DFT results

- CaNiBi2 (space group P4/nmm): r2SCAN+rVV10 density ρ 8.68 g/cc
- HfVF6 (space group C2/m): r2SCAN+U density ρ 4.33 g/cc
- ilmenite AgSbO3 (space group R-3): r2SCAN (remark: elastically unstable) density ρ 6.67 g/cc
- PdRh5Se8 (space group F-43m): r2SCAN (remark: elastically unstable) density ρ 7.49 g/cc